Calculated properties

[AFQMC] Na₂KSbO₄ (I4̄2m, no. 121): cohesive energy = 3.870 eV atom⁻¹
[AFQMC] MgCs₂H₄ (I4/mmm, no. 139): cohesive energy = 2.126 eV atom⁻¹
[AFQMC] MgO₂ (Immm, no. 71): cohesive energy = 4.087 eV atom⁻¹ [experiment: MgO2 (Pa-3): cohesive energy = 303.6 kcal/mol, or 4.388 eV per atom (single crystal, atomization enthalpy at 298.15 K)]
[AFQMC] Ca2HFCl2 (P-4m2): cohesive energy = 4.235 eV atom⁻¹
[AFQMC] Ga2O3 (R3m): cohesive energy = 4.888 eV atom⁻¹ [experiment: Ga2O3 (β, monoclinic, C2/m): cohesive energy = 4.9031 eV per atom (0 K)]
[AFQMC] LiAsF₆ (Fm3̄m, no. 225): cohesive energy = 3.800 eV atom⁻¹
[AFQMC] MgSrSSe (R3m, no. 160): cohesive energy = 4.164 eV atom⁻¹
[AFQMC] CaNaAsO₄ (I4̄, no. 82): cohesive energy = 4.576 eV atom⁻¹